With DD-PBE0 on HSE06 geometries, we obtain for an interstitial H atom paired with a Zn dopant on a Ga site in beta-gallium oxide (No. 12) (charge +1, spin 1/2, on the Ga site with 4 O at a mean 1.84 Å, about C1 symmetry, nucleus: Zn with 4 O at 1.84 to 2.04 Å, part of the defect, 2.01 Å from the atom with the most spin) a quadrupole coupling eQVzz/h of ⁶⁷Zn of -37.5 MHz and a net spin on the atom (in its Voronoi cell) of 0.003 electrons.